First-principles data

Crystal	System	Functional	Remark	Result
aqueous cleavage of the Sn-O bond of Sn(OH)3-OIn(OH)2(H2O) (a cluster model of an oxide of In, Ga, Zn or Sn, such as IGZO or ITO) by OH⁻	3 further explicit waters, etchant at 1 mol/L, hydrolysis	ωB97M-V/SMD//B3LYP-D4	this method missed its lab check; includes the metal's uptake of water; the metal may hold too few waters; forms with a further bridge, which can be much lower, were left out	relative Gibbs energy of the pre-reactive complex (25 °C, separated reactants as zero) -124.7 kJ/mol; free energy change from the separate reactants to the Sn-O bond-breaking transition state at 25 °C -84.8 kJ/mol; Gibbs free energy change from the separated reactants to the product complex at 25 °C -84.9 kJ/mol
Ge-Ge scission by H2O(l) (Ge model cluster: GeH2F-GeH3)	3 further explicit waters, in pure water, associative path	ωB97M-V/C-PCM//B3LYP-D4	this method missed its lab check	relative Gibbs energy of the pre-reactive complex (25 °C, separated reactants as zero) 21.0 kJ/mol; Gibbs free energy of the first intermediate (adduct) relative to the separated reactants at 25 °C 92.3 kJ/mol; ΔG_TS2 (Ge-Ge breaking, T = 25 °C, relative to the free reactants) 163.5 kJ/mol; relative free energy of the bond-cleaved second intermediate bearing a new group on its center (25 °C, sum of isolated reactants set to zero) 147.6 kJ/mol; Gibbs free energy change from the separated reactants to the product complex at 25 °C 17.2 kJ/mol
the aqueous cleavage of the B-O bond of B(OH)2-OSi(OH)3 (a cluster model of borosilicate glass) by acid hydrolysis with H3O⁺	1 further explicit water, etchant at 1 mol/L, associative path	ωB97M-V/C-PCM//B3LYP-D4	this method missed its lab check; with so few waters the separated reactants lie too high, so the etchant seems too reactive	relative Gibbs energy of the pre-reactive complex (25 °C, separated reactants as zero) 22.5 kJ/mol; free energy of the B–O bond-forming transition state TS1 relative to the isolated reactants at 25 °C 50.7 kJ/mol; Gibbs free energy of the first intermediate (adduct) relative to the separated reactants at 25 °C 41.4 kJ/mol; Gibbs free energy of the second intermediate (adduct) relative to the separated reactants at 25 °C 66.3 kJ/mol; G(TS3, B-O breaking + H transfer) − G(separated reactants) at 25 °C 69.2 kJ/mol; Gibbs free energy change from the separated reactants to the product complex at 25 °C 31.4 kJ/mol
Si-Si bond scission by OH⁻(aq) in Si(OSiH3)(SiH3)2-SiH3 (a molecular model of Si under native oxide)	3 further explicit waters, etchant at 1 mol/L, associative path	ωB97M-V/SMD//B3LYP-D4	this method missed its lab check	relative Gibbs energy of the pre-reactive complex (25 °C, separated reactants as zero) 34.9 kJ/mol; Gibbs free energy of the first intermediate (adduct) relative to the separated reactants at 25 °C 12.3 kJ/mol; ΔG_TS2 (Si-Si breaking, T = 25 °C, relative to the free reactants) 32.9 kJ/mol; relative free energy of the bond-cleaved second intermediate bearing a new group on its center (25 °C, sum of isolated reactants set to zero) 6.7 kJ/mol; Gibbs free energy change from the separated reactants to the product complex at 25 °C -106.8 kJ/mol
the aqueous cleavage of the Si-Si bond of SiH2(OH)-SiH2BH3⁻ (a cluster model of boron-doped silicon) by HF	3 further explicit waters, etchant at 1 mol/L, associative path	DLPNO-CCSD(T)/CBS//B3LYP-D4 plus ωB97M-V/SMD solvation	this method missed its lab check	relative Gibbs energy of the pre-reactive complex (25 °C, separated reactants as zero) 24.1 kJ/mol; G_rel of the intermediate (adduct, 25 °C, separated reactants as reference) 85.1 kJ/mol; relative Gibbs free energy of transition state 2 at 25 °C (Si–Si bond cleavage and H transfer, separated reactants taken as zero) 144.2 kJ/mol; Gibbs free energy change from the separated reactants to the product complex at 25 °C -95.0 kJ/mol
H3PO4 attack on a Si(NH2)3-NHBH2 cluster representing SiBN with Si–N bond rupture in aqueous medium	3 further explicit waters, etchant at 1 mol/L, associative path	ωB97M-V/SMD//B3LYP-D4	this method missed its lab check	relative Gibbs energy of the pre-reactive complex (25 °C, separated reactants as zero) -8.0 kJ/mol; first transition-state free energy with respect to infinitely separated reactants (silicon–oxygen bond formation and hydrogen transfer, 25 °C) 21.7 kJ/mol; Gibbs free energy of the first intermediate (adduct) relative to the separated reactants at 25 °C -70.3 kJ/mol; relative free energy of the second transition structure (H transfer) at 25 °C, with the sum of the isolated reactants set to zero 29.1 kJ/mol; Gibbs free energy of the second intermediate (adduct) relative to the separated reactants at 25 °C 25.1 kJ/mol; free energy of the third transition state (Si-N bond breaking) with respect to the isolated reactants at 25 °C 27.4 kJ/mol
rupture of the Si–N linkage of Si(NH2)3–NHSiF3 (a molecular model of silicon nitride) by HF and H3O⁺ acting together in water	3 further explicit waters, etchant at 1 mol/L, its parts already together, associative path	r²SCAN-D4/SMD//B3LYP-D4	this method missed its lab check	relative Gibbs energy of the pre-reactive complex (25 °C, separated reactants as zero) -24.6 kJ/mol; first transition-state free energy with respect to infinitely separated reactants (silicon–oxygen bond formation and hydrogen transfer, 25 °C) -1.8 kJ/mol; Gibbs free energy of the first intermediate (adduct) relative to the separated reactants at 25 °C -44.6 kJ/mol; Gibbs free energy of the second intermediate (adduct) relative to the separated reactants at 25 °C -87.3 kJ/mol; G(TS3, H transfer) − G(isolated reactants) at 25 °C -76.0 kJ/mol; Gibbs energy ΔG at 25 °C of the third intermediate (an adduct) referenced to infinitely separated reactants -83.9 kJ/mol
the aqueous cleavage of the Ge-O bond of Ge(OH)3-OGeH3 (a cluster model of GeO2) by H3PO4	3 further explicit waters, etchant at 1 mol/L, associative path	ωB97M-V/C-PCM//B3LYP-D4	this method missed its lab check	relative Gibbs energy of the pre-reactive complex (25 °C, separated reactants as zero) 19.7 kJ/mol; free energy of the Ge–O bond-forming transition state TS1 relative to the isolated reactants at 25 °C 24.6 kJ/mol; Gibbs free energy of the first intermediate (adduct) relative to the separated reactants at 25 °C 12.5 kJ/mol; relative free energy of the second transition structure (H transfer) at 25 °C, with the sum of the isolated reactants set to zero 20.8 kJ/mol; Gibbs free energy of the second intermediate (adduct) relative to the separated reactants at 25 °C 23.6 kJ/mol; free energy of the third transition state (Ge-O bond breaking) with respect to the isolated reactants at 25 °C 29.5 kJ/mol